Simulation summary

compound & space group & system & theory & near-Fermi-level density of states (DOS, window half-width ≈ 0.2 eV) [states/eV per atom] \\
\hline
Mo$_2$S$_{10}$Ta$_2$W & #8 & 2D slab, 2L & HSE06+D3(BJ) & 0.237 \\